In4CN3 (Pm-3m), O substituting for C, 1 in 4 by MACE-MPA-0 (machine-learned potential) → substitution energy -6.11 eV
Na2CaOF2 (P4/mmm), Ag substituting for Na, 1 in 8 by DFT (PBE) → substitution energy 2.10 eV
HfZrTi2Si8 (Cm), Sb substituting for Si (site 5 of 6), 1 in 16 by DFT (PBE) → substitution energy 1.74 eV
Ga2BP3 (Pm), substitutional In impurity at the Ga site (In_Ga) (site 4 of 4), sublattice concentration 1/8 by PET-OMAD-S (machine-learned potential) → substitution energy 1.17 eV
ZrTiCu2 (Cm), Co substituting for Cu (site 1 of 3), 1 in 12 by PET-OMat-S (machine-learned potential) → substitution energy -0.43 eV
stannite-type CuZn2GaS4, substitutional Ag impurity at the Zn site (Ag_Zn), sublattice concentration 1/8 by DFT (PBEsol) → substitution energy 1.87 eV
In3Ga2AlAs6 (P3m1), Te substituting for As (site 6 of 6), 1 in 18 by PET-OMAD-S (machine-learned potential) → substitution energy 0.14 eV
Li9Al4 (P-1), substitutional Ga impurity at the Al site (Ga_Al) (site 1 of 2), sublattice concentration 1/8 by DFT (PBE) (remark: doubtful: it includes the strain energy of another functional's geometry) → substitution energy -0.36 eV
GaAl3N4 (P3m1), B substituting for Ga, 1 in 4 by PET-OMat-S (machine-learned potential) → substitution energy 0.23 eV
PtSSe (P3m1), substitutional Bi impurity at the Pt site (Bi_Pt) (next to 6 Se), sublattice concentration 1/8 by DFT-LDA (remark: doubtful: it includes the strain energy of another functional's geometry) → substitution energy 1.12 eV
Sc5N4P (R-3m), S substituting for N (site 1 of 2), 1 in 16 by r²SCAN+D3(BJ)-ATM → substitution energy 1.04 eV
ordered Sc0.6In0.4N (R-3m), substitutional Cd impurity at the In site (Cd_In), sublattice concentration 1/6 by r2SCAN meta-GGA → substitution energy 1.79 eV
RuCoAl2 (Fm-3m), substitutional Cd impurity at the Al site (Cd_Al), sublattice concentration 1/16 by DFT (PBEsol) (remark: doubtful) → substitution energy 2.96 eV
body-centered cubic V, Mn substitutional (Mn_V), sublattice concentration 1/32 by SCAN (remark: doubtful: it includes the strain energy of another functional's geometry) → substitution energy -0.44 eV
Te5Se (P2), substitutional Bi impurity at the Te site (Bi_Te) (site 3 of 3), sublattice concentration 1/20 by DFT (PBE) (remark: doubtful) → substitution energy -0.04 eV
InVP2I2 (P-6m2), Te substituting for I, 1 in 8 by MACE-MPA-0 (machine-learned potential) (remark: doubtful: it includes the strain energy of another functional's geometry) → substitution energy 0.45 eV
AgCdSb (F-43m), S substituting for Sb, 1 in 8 by DFT (PBE) (remark: doubtful) → substitution energy 0.24 eV
ordered Sn0.125Ge0.875 (Pmm2), substitutional As impurity at the Sn site (As_Sn), sublattice concentration 1/4 by DFT (PBEsol) (remark: doubtful: it includes the strain energy of another functional's geometry) → substitution energy 0.41 eV
MgF2 (Imma), substitutional Zn impurity at the Mg site (Zn_Mg), sublattice concentration 1/8 by DFT (PBE) → substitution energy 3.69 eV
Cd6SSe3Te2 (P3m1), substitutional Br impurity at the Te site (Br_Te) (site 2 of 2), sublattice concentration 1/6 by r2SCAN meta-GGA (remark: doubtful) → substitution energy 0.28 eV
CdHg2Te3 (P3m1), substitutional Br impurity at the Te site (Br_Te) (next to 4 Hg), sublattice concentration 1/12 by DFT (PBE) (remark: doubtful) → substitution energy -0.14 eV
SnGe2SeTe2 (Cm), substitutional In impurity at the Ge site (In_Ge) (site 1 of 2), sublattice concentration 1/8 by PET-MAD-S 1.6 (machine-learned potential) → substitution energy -0.76 eV
InSb3Se2Te4 (P1), S substituting for Se (next to 1 In and 2 Sb), 1 in 6 by DFT-LDA (remark: doubtful: it includes the strain energy of another functional's geometry) → substitution energy -0.09 eV
Ga2Al2As3P (Pm), substitutional Zn impurity at the Ga site (Zn_Ga) (next to 2 As and 2 P), sublattice concentration 1/8 by PET-OMat-S (machine-learned potential) → substitution energy 0.35 eV
PdNi3Si4 (Pm), Cu substituting for Ni (site 3 of 3), 1 in 12 by r2SCAN meta-GGA (remark: doubtful: it includes the strain energy of another functional's geometry) → substitution energy 1.24 eV
TiMo3C2N2 (P-3m1), substitutional Se impurity at the C site (Se_C), sublattice concentration 1/8 by PET-OMat-S (machine-learned potential) → substitution energy 2.54 eV
ScTaGe2Te2 (P4mm), substitutional Si impurity at the Ge site (Si_Ge), sublattice concentration 1/8 by PET-OMat-S (machine-learned potential) → substitution energy 0.02 eV
tetragonal GeO2, substitutional P impurity at the O site (P_O), sublattice concentration 1/16 by DFT (PBE) → substitution energy 6.44 eV
GaAl2P3 (C222), substitutional Sn impurity at the Al site (Sn_Al) (site 1 of 3), sublattice concentration 1/8 by r²SCAN+rVV10 (remark: doubtful: it includes the strain energy of another functional's geometry) → substitution energy 2.42 eV
In4Sn3Pb (I-42m), Bi substituting for Pb, 1 in 4 by DFT (PBE) (remark: doubtful: it includes the strain energy of another functional's geometry) → substitution energy -0.15 eV
GaAl2N3 (Cmc21), Hg substituting for Ga, 1 in 4 by DFT-LDA (remark: doubtful: it includes the strain energy of another functional's geometry) → substitution energy 5.15 eV
GaAlO3 (R3c), Ge substituting for Al, 1 in 8 by DFT (PBE) → substitution energy 5.84 eV